| Compound | Symmetry | Functional | Theoretical least direct gap [eV] |
|---|---|---|---|
| ZnMn2SiS5 | Pmn21 | r2SCAN+rVV10 | 1.38 |